{"compound": "Zr(O2)(SO4)", "space_group": "Pnma", "method": "r²SCAN", "formation enthalpy [eV per atom]": -2.02}
{"compound": "tetragonal Rb2CuCl2F2", "space_group": "I4/mmm", "method": "r²SCAN+U", "formation enthalpy [eV per atom]": -2.05}
{"compound": "La6AgIn", "space_group": "I4/mmm", "method": "r²SCAN", "formation enthalpy [eV per atom]": -0.22}
{"compound": "CsYPuI6", "space_group": "P312", "method": "r²SCAN+U", "formation enthalpy [eV per atom]": -1.62}
{"compound": "triclinic C9H12ClCuN5O6", "space_group": "P-1", "method": "r²SCAN+rVV10", "formation enthalpy [eV per atom]": -0.28}
{"compound": "monoclinic RbHf2Br9", "space_group": "P2/c", "method": "r²SCAN+rVV10", "formation enthalpy [eV per atom]": -1.68}
{"compound": "triclinic C9H6Br3F6N3O4S2", "space_group": "P-1", "method": "r²SCAN+rVV10", "formation enthalpy [eV per atom]": -0.53}
{"compound": "tetragonal WMnIr2", "space_group": "P4/mmm", "method": "r²SCAN", "formation enthalpy [eV per atom]": -0.27}
{"compound": "monoclinic TlZnSbSe3", "space_group": "P21/m", "method": "r²SCAN+rVV10", "formation enthalpy [eV per atom]": -0.49}
{"compound": "Ba2Pd", "space_group": "R3m", "method": "r²SCAN+rVV10", "formation enthalpy [eV per atom]": -0.41}
{"compound": "Ag6MoBr12", "space_group": "R-3", "method": "r²SCAN+rVV10", "formation enthalpy [eV per atom]": -0.44}
{"compound": "Ca2ZnMoO6", "space_group": "P21/c", "method": "r²SCAN", "formation enthalpy [eV per atom]": -2.59}
{"compound": "monoclinic HgCd5Cl12", "space_group": "C2/m", "method": "r²SCAN+rVV10", "formation enthalpy [eV per atom]": -1.33}
{"compound": "Y2Pt4AlSi3", "space_group": "P-4m2", "method": "r²SCAN", "formation enthalpy [eV per atom]": -1.21}
{"compound": "tetragonal Nb3Rh2Ir", "space_group": "P4/mmm", "method": "r²SCAN", "formation enthalpy [eV per atom]": -0.50}
{"compound": "K3PbRh3O8", "space_group": "R-3m", "method": "r²SCAN", "formation enthalpy [eV per atom]": -1.24}